When tricarbonyl(cycloheptatriene)molybdenum adsorbed on hydroxylated monoclinic ZrO2(-111), with 4.5 bridging OH per nm² (1.33 nm² cell) is calculated with r2SCAN+rVV10 (remark: a lower, reacted state exists; includes a rearrangement of the surface), the dipole moment change per cell upon adsorption (positive end outward = positive) is 0.49 e Å, the zero-point correction to the adsorption energy, ΔE_ZPE is 0.04 eV and the adsorption entropy ΔS_ads at 250 °C and 1 bar, harmonic approximation is -204 J/(mol K).

When MoO2Cl2 adsorbed on fluorine-terminated TiN(111) with fluorine on every site that the next nitrogen layer would occupy (0.93 nm² supercell) is calculated with r2SCAN+rVV10 (remark: includes a rearrangement of the surface), the dipole moment change per cell upon adsorption (positive end outward = positive) is -0.68 e Å, the Δφ on adsorption is 1.31 eV, the zero-point correction to the adsorption energy, ΔE_ZPE is 0.03 eV and the adsorption entropy ΔS_ads at 250 °C and 1 bar, harmonic approximation is -185 J/(mol K).